a (10-10)-oriented trigonal ZrTaCSn surface (P-3m1) (t_film = 11.4 Å) was studied in GGA-PBEsol, where its surface energy equals 2.5 J/m2.
Within GGA-PBEsol, the (100) surface of MgYAl4 (Immm) (6.7 Å film) is found to have a surface energy of 1.2 J/m2.